Simulation summary

Na2Co12P7 (space group P-6, no. 174)
functional: r2SCAN meta-GGA
average volume per atom: 11 Å3/atom